| compound | symmetry | system | theory | remark | result |
|---|---|---|---|---|---|
| SrPd6Ga4 | P-6m2, no. 187 | (20-21) surface plane, slab: large | RPBE | - | RPBE ΔE_ads(*S) -1.22 eV |
| NiAl2Se4 | P-3m1, no. 164 | - | r2SCAN+rVV10 | - | maximum on-site magnetic moment 1.36 μ_B; net magnetization 0.00 T; E(lowest non-FM order) − E(FM) -33 meV per magnetic atom |
| CaDyZn17 | R3m, no. 160 | - | r2SCAN meta-GGA | - | formation energy -0.24 eV/atom |
| chalcopyrite ZnGeSb2 | - | substitutional phosphorus on the germanium site (PGe) | a hydrogen-like model (on r2SCAN's band mass) | a hydrogen-like estimate | depth of the defect donor level from the conduction band edge (HSE06 hybrid functional) 0.00 eV; depth of the deepest CTL from the closest band edge (HSE06 hybrid functional) 0.00 eV |
| Zr8C2O | C2/m | - | r2SCAN+rVV10 | - | average volume per atom 18.0 Å³/atom |
| YAl3N4 | Cm, no. 8 | - | r2SCAN+rVV10 | - | computed band gap Eg 2.96 eV |
| LaTiSbO6 | P312, no. 149 | - | r2SCAN meta-GGA | - | formation energy -2.84 eV/atom |
| Ca3SbBO3 | P63/mmc, no. 194 | - | HSE06 hybrid DFT | - | computed band gap Eg 2.90 eV |
| FeV16Si7O56 | P-1 | - | HSE06 hybrid DFT | - | computed band gap Eg 1.78 eV |
| La2InO2 | I4/mmm, no. 139 | - | GGA-PBEsol | - | G 29 GPa; Young modulus 74 GPa |
| Pm4HgSe3 | I4/mmm, no. 139 | - | r2SCAN+rVV10 | - | formation energy -1.77 eV/atom |
| Li2ZrN2 | P-3m1 | neutral N vacancy | r2SCAN with the RPA's correction | - | nitrogen vacancy energy E_vac with the random-phase approximation (RPA) correction 4.34 eV |